When hexagonal molybdenum tin carbide (Mo2Sn2C) (P63/mmc) is calculated with BEEF-vdW, the density of states within about 0.2 eV of the Fermi energy is 0.561 states/eV per atom.
We ran MGGAC on monoclinic intermetallic Y5Pt4 (C2/m) and found that its density of states within about 0.2 eV of the Fermi energy is 0.662 states/eV per atom.
We ran PBEsol on trigonal ordered Sr0.5Ca0.5O (P-3m1) and found that its Θ_D (elastic) is 461.0 K.
When rhombohedral ordered Ge0.875Si0.125C (R3m) (P = 0.5 GPa) is calculated with r²SCAN+rVV10, the cell volume per atom is 12.2 Å3/atom.
When B2 ruthenium aluminide (Pm-3m) (biaxially strained by +1.6% in the (110) plane) is calculated with HISS+SOC, the density of states within about 0.2 eV of the Fermi energy is 0.566 states/eV per atom, the average electron speed at the Fermi level is 6.822 10⁵ m/s, the E_strained − E_unstrained is 8.631 meV per atom and the average in-plane stress (tensile positive) is 6.516 GPa.
When tetragonal calcium vanadium oxide (Ca2VO4) (I4/mmm) is calculated with PBEsol, the density of states within about 0.2 eV of the Fermi energy is 0.309 states/eV per atom, the spin polarization near E_F is 81.30 % and the largest local spin magnetic moment μ_spin is 0.567 μ_B.
When trigonal intermetallic Hf2Ni4ZnGa (P-31m) is calculated with r²SCAN, the mass density is 10.76 g/cm3, the average distance from each atom to its closest neighbor is 2.487 angstrom, the lattice parameter a is 6.997 angstrom and the unit cell dimension c is 7.935 angstrom.
We ran SevenNet-l3i5 (machine-learned potential) on hexagonal intermetallic Mg2CoSn (P63/mmc) and found that its formation energy per atom is -0.11 eV/atom.
When tetragonal calcium indium aluminum selenide (CaInAlSe4) (I-4) (+2% biaxial strain parallel to (100), zero out-of-plane strain) is calculated with OFR2 (remark: doubtful), the directionally averaged hole effective mass (harmonic mean) is 1.265 m₀.
We ran PET-OMat-S (machine-learned potential) on monoclinic manganese copper silicide (MnCuSi2) (P21) and found that its incompressibility is 172 GPa.
When triclinic vanadium sulfide (VS3) (P-1) (shear strain of +1.5% between the [100] and [010] directions) is calculated with rVV10, the density of states within about 0.4 eV of the Fermi energy is 0.300 states/eV per atom, the largest local spin magnetic moment μ_spin is 0.923 μ_B, the E_strained − E_unstrained is 0.386 meV per atom and the shear stress τ is 0.427 GPa.
We ran PBEsol on trigonal strontium tin telluride (Sr2SnTe3) (P-3m1) and found that its CBM effective mass is 0.21 m₀.
We ran r²SCAN on triclinic ordered AgTe0.25Se0.25S1.5 (P1) and found that its cell volume per atom is 23.0 Å3/atom.
When hexagonal intermetallic Ti6SnBi2 (P-62m) is calculated with HISS (remark: doubtful: the average over energy may be far from the value at the Fermi level itself, and can even change the other way), the density of states within about 0.2 eV of the Fermi energy is 0.362 states/eV per atom.
We ran PET-OMAD-S (machine-learned potential) on monoclinic AuSi4Sb2 (C2/m) (biaxially strained by -2% in the (001) plane) and found that its E_strained − E_unstrained is 7.511 meV per atom and its average in-plane stress (tensile positive) is -2.885 GPa.
When rhombohedral intermetallic Fe5Co2Ni (R3m) (+3.6% biaxial strain parallel to (0001), zero out-of-plane strain) is calculated with PBEsol, the net magnetization is 2.17 μB/atom.
We ran mBEEF on Ta2Hf5 (C2/m) and found that its density of states within about 0.2 eV of the Fermi energy is 1.127 states/eV per atom.
When trigonal intermetallic Mn2Co3In (P-3m1) is calculated with MACE-MPA-0 (machine-learned potential), the cell volume per atom is 13.0 Å3/atom.
We ran r²SCAN+D3(BJ) on C5N4 (R3c) (+3% biaxial strain in the (11-20) plane) and found that its optical absorption threshold at 10 per micron is 6.486 eV, its reflectivity R(λ = 589 nm) is 7.144 %, its real part of the complex refractive index at 589 nm is 1.730, its imaginary part of the refractive index at 589 nm is 0.000, its real part of the complex refractive index at 193 nm is 2.587 and its imaginary part of the refractive index at 193 nm is 0.111.
When SiTe2 (P21/c) is calculated with M11, the theoretical E_g is 5.67 eV.
When monoclinic PtC2O4 (P21/c) is calculated with rev-vdW-DF2, the optical absorption threshold at 10 per micron is 1.586 eV, the reflectivity R(λ = 589 nm) is 22.34 %, the real part of the complex refractive index at 589 nm is 2.142, the imaginary part of the refractive index at 589 nm is 1.077, the real part of the complex refractive index at 193 nm is 1.723 and the imaginary part of the refractive index at 193 nm is 0.549.
When Ca2MnSe3 (Cmcm) (spins ferromagnetic) is calculated with LDA, the net magnetization is 0.83 μB/atom.
We ran LDA on trigonal lead cadmium selenide (PbCdSe2) (P3m1) (P = 4 GPa) and found that its theoretical E_g is 0.80 eV.
We ran PBEsol on hexagonal titanium manganese arsenide (TiMnAs) (P-62m) (120° spin configuration) (remark: doubtful) and found that its E − E(FM start) is -47.49 meV per Mn atom.